Simulation summary

PBEsol+DMFT at 600 K with a fixed double counting, paramagnetic gives the lithium cobalt nitride LiCoN in Pnma, orthorhombic (double counting: fixed, bands: pbesol, kelvin: 600) an Eg (DMFT, paramagnetic) of 0.0 eV, a DFT+DMFT mass enhancement factor of 1.45, a γ per formula unit (DMFT) of 6.4 mJ/(mol K²), a largest dynamically screened local magnetic moment along a single axis in the paramagnetic phase (DMFT) of 0.29 Bohr magnetons and a largest instantaneous local magnetic moment along one axis from DMFT of 1.60 Bohr magnetons.